Calculated properties

The $\mathrm{Ir_{Co}}$ defect in CoSi$_2$ [Fm$\bar{3}$m] was studied in DFT (PBEsol) (remark: not checked against measurements), where its E$_f$ − E$_f$,min for Ir sites, Co-rich limit bounded by zero native defect formation energy equals 0.00 eV, its E$_f$ − E$_f$,min for Ir sites, Si-rich limit bounded by zero native defect formation energy equals 0.00 eV and its relative formation energy of Ir (most stable site = 0) at chemical potentials midway between the two limits equals 0.00 eV.